Q: What does PET-OMAD-S+D3(BJ) (machine-learned potential) give for CdHg2Se3 [C2]?
A: The atomic volume is 23.6 Å3/atom.